Relaxed structures from a DFT study of the gas-phase ligand exchange TiHCpCl2 + SiH4 → TiH2CpCl + SiH3Cl

They can include metastable forms and fragments. Learned potentials proposed many of the starting structures.

The products' complex (5 C, 2 Cl, 10 H, 1 Si and 1 Ti atoms, singlet), relaxed in ωB97X-D3(BJ):
19
pbc="F F F"
Ti -0.838 -0.108 -0.453
C 0.837 1.397 0.15
H 1.709 1.564 -0.48
C -0.397 2.084 0.067
H -0.655 2.851 -0.663
C -1.266 1.549 1.054
H -2.305 1.838 1.213
C -0.571 0.528 1.753
H -0.953 -0.057 2.587
C 0.73 0.428 1.185
H 1.509 -0.267 1.498
Cl -2.535 0.034 -1.859
Cl 1.639 -3.5 -0.076
H -1.428 -1.265 0.579
Si 1.108 -1.774 -1.174
H -0.15 -1.703 -0.149
H 0.423 -0.236 -1.636
H 0.756 -2.323 -2.499
H 2.389 -1.04 -1.095
